DFT results

At the PBE0-D3(BJ)/SMD//B3LYP-D4 level, the aqueous cleavage of the In-O bond of In(OH)F(H2O)-OIn(OH)2(H2O) (a cluster model of In2O3) by HF2⁻ (3 further explicit waters, etchant at 1 mol/L, a path on which the metal first binds the new group) (remark: this method missed its lab check; rough, as its top isn't a saddle; the metal has fewer neighbors than in many solids, so may react far more easily than its film; the metal may hold too few waters; ωB97M-V's barriers on metals are below measured ones; forms with a further bridge, which can be much lower, were left out) shows a largest free energy barrier at 25 °C measured from the reactants or any preceding minimum of 42.9 kJ/mol and a base-10 logarithm of the per-bond Eyring rate in s⁻¹ at 25 °C and an etchant concentration of 1 mol L⁻¹ of 5.3.
According to RPBE-D3//r2SCAN+rVV10, CH₂ on Si₀.₅Ge₀.₅(100)-(2×1):H, one H on every dimer atom (coverage 0.82 per nm², reacted: CH3 (with H from the surface, on Si)) (remark: not checked against measurements; one random arrangement of the alloy; other products may be lower) has a reactive chemisorption energy, gas-phase reference (negative = exothermic) of -4.78 eV.
At the r2SCAN meta-GGA level, a bcc Mo bicrystal with Al at its Σ3 (110) twist boundary (substituting on the most open Mo site, one solute atom per 0.84 nm²) (remark: this method missed its lab check) shows an energy of the segregated solute minus that of the solute on a substitutional site in bulk Mo of 0.15 eV.
At the r2SCAN+rVV10 level, the reaction Ni* + Cl* + HNMe2(g) → Ni(NMe2)* + HCl(g) at a top Ni atom (originally bonded to 5 Cl) on NiCl₂(101̄4) (1.44 nm² cell) (remark: not checked against measurements) shows a reaction energy of the ligand's uptake of 0.63 eV.
According to a collision-limit estimate on r2SCAN-D4//PBE0-D3(BJ), the gas-phase reaction [BeEt2]2 → 2 BeEt2 (remark: not checked against measurements) has an upper limit of log10 k∞ (k∞ in s⁻¹) at 200 °C of 8.0, an upper limit of log10 k∞ (k∞ in s⁻¹) at 300 °C of 10.1 and an upper limit of log10 k∞ (k∞ in s⁻¹) at 400 °C of 11.5.
According to r2SCAN+rVV10, the etch step (*O)3Si(OH) + HF(g) + NH3(g) → (*O)2SiF(OH) + *OH + NH3(g) (HF breaking the Si-O back bond, with NH3 as the proton's relay) on amorphous SiO₂ surface with 4.1 OH nm⁻² (at a site where one Si atom starts bonded to O at 1.60, O at 1.63, O at 1.64, O at 1.64 Å, 1.45 nm² cell) (remark: one patch of a glass that a learned potential made; one site of one small amorphous model; the saddle covers only a later part of the step; the surface is metastable, as it has a lower form) has a zero-point correction to the activation barrier from the adsorbed state of -0.02 eV and a zero-point vibrational energy correction to the TS energy, with separated reactants as the zero of energy of 0.16 eV.
At the harmonic transition-state theory on RPBE//rev-vdW-DF2 level, the reaction AlH(iPr-amd)* → AlH* + iPr-amd* on Co(0001) (iPr-amd: N,N'-diisopropylacetamidinate) shows a log10 of the forward rate coefficient in s⁻¹ at 200 °C of 8.4, a log10 of the forward rate coefficient in s⁻¹ at 300 °C of 9.2, a log10 of the forward rate coefficient in s⁻¹ at 400 °C of 9.8 and a log10 of the reverse reaction rate per site in s⁻¹ at unit coverages and 300 °C of 3.8.
According to r2SCAN+rVV10, pseudomorphic V/Ni(110) has a film strain from lattice misfit, fcc (110) at the same volume per atom as the unstrained state (positive for tension) of -7.5 %.
At the DD-RSH-CAM level, substitutional gallium on the aluminum site in α-AlF₃ (remark: the host's gap may be too wide) shows a (0/-2) level relative to the valence band maximum of 13.35 eV and a (0/-2) level's depth below the conduction band minimum of 2.17 eV.
According to transition-state theory on r2SCAN+rVV10, the reaction Ru(dmbd)(CO)3 → Ru(dmbd)(CO)2* + CO* (Ru(dmbd)(CO)3 = tricarbonyl(2,3-dimethylbutadiene)ruthenium) at a full inhibitor layer of butylphosphonic acid (bound by BuPO3H2 → PC4H10O3* + ½ H2; 5.6 per nm²), less one molecule per cell, on bare TiN(100) surface (1.78 nm² cell, gas at 10 Pa) (remark: not checked against measurements; from a constrained structure, not a true saddle; its electronic state is in doubt; the final products' energy is unknown; with estimated vibrations) has a log10 of the net turnover frequency in s⁻¹ at 150 °C, neglecting competing reactions of -49.8, a log10 of the net turnover frequency in s⁻¹ at 250 °C, neglecting competing reactions of -40.8 and a log10 of the net turnover frequency in s⁻¹ at 350 °C, neglecting competing reactions of -34.7.
At the RPBE//rev-vdW-DF2 level, the reaction Ru(chd)(CO)3* → Ru(cyclo[CH2CHCHCHCHCH])(CO)3* + H* on Ru(0001) precovered with 5.0 O per nm² (1.59 nm² cell, chd: 1,3-cyclohexadiene) (remark: the barrier may be too high, as the path starts above the reactants' lowest state; it binds differently on the clean surface) shows a change in transition-state energy from the clean surface, with both energies relative to the gas of 1.20 eV.
According to harmonic transition-state theory on optB88-vdW//rev-vdW-DF2, the reaction H2O* + O* → 2 OH* on Rh(111) (remark: the same calculation in rev-vdW-DF2 missed its lab check on barriers; a lower minimum lies just before the saddle) has a log10 of the forward reaction rate per site in s⁻¹ at unit coverages and 200 °C of 8.7, a log10 of the forward reaction rate per site in s⁻¹ at unit coverages and 300 °C of 9.2 and a log10 of the forward reaction rate per site in s⁻¹ at unit coverages and 400 °C of 9.5.
At the r2SCAN+rVV10 level, Sr-doped polar orthorhombic ZrO₂ (Pca2₁) with Sr on 6.25% of cation sites and charge-compensating vacancies on 3.12% of O sites ((111) film at -2% biaxial strain, one quasi-random Zr30Sr2O62 cell) shows a cell volume per cation of 33.82 Å³, a mean polar shift of the anions from ideal fluorite positions of 0.268 Å and a half the trace of the in-plane stress tensor (tensile positive) of -6.7 GPa.
According to TASK on r2SCAN+rVV10 geometries, 2H-WS2 (P63/mmc) with Nb on 2% of the W sites (3.7×10²⁰ cm⁻³) (bulk layered crystal, periodic array of neutral dopants, at the undoped r2SCAN+rVV10 lattice, no spin-orbit coupling) (remark: not checked against measurements) has a Fermi energy below the valence band edge for jellium doping of the pure host to the same hole density of 0.279 eV.
At the r2SCAN with HSE06 band edges level, silicon in an interstitial position in c-AsB (with the pure elements as reservoirs) (remark: a lower state may be missing; not checked against measurements) shows a defect formation energy with EF halfway between the VBM and CBM of 7.96 eV and a thermodynamically stable charge state at EF = E_VBM + Eg/2 of 2 e.
According to r2SCAN meta-GGA, an O atom (neighbours In at 2.13 Å (which has 5 O), Zn at 2.15 Å (4 O), In at 2.17 Å (5 O), In at 2.18 Å (5 O); 2.94 Å from the defect) at an O vacancy holding one H (charge -1; as H on metal; the missing O was bonded to 3 In and 1 Ga; nearest metals Ga at 2.0 Å, In at 2.3 Å, In at 2.3 Å, In at 2.8 Å and Zn at 3.5 Å) in In-Ga-Zn oxide (amorphous, 3:2:1 metal atomic ratio) (remark: not checked against measurements; a learned potential made the glass; it may ionize in a larger cell; metals trap two of the electrons, and in HSE06 such forms are almost never as stable as charge +1; includes a lasting rearrangement of the glass; without the cell's charged background, about 0.2 eV higher per unit of positive charge; with the core hole its sign may differ) has an initial-state O 1s core-level binding energy shift relative to the O average in the defect-free film of 0.37 eV and a ΔEB(O 1s, initial state) with respect to the same site in the defect-free cell of 0.51 eV.